HSE06 gives HgMg₂S₂Se (R3m) a volume of 25 Å3/atom. PBEsol+DMFT predicts that tetragonal Nb₄N₃ (+1.5% [110] uniaxial strain, lateral dimensions fixed) has a largest local d moment surviving at long times in the paramagnet of 0.059 Bohr magnetons, a max. instantaneous d moment of 1.631 Bohr magnetons and a quasiparticle mass enhancement 1/Z of 1.106.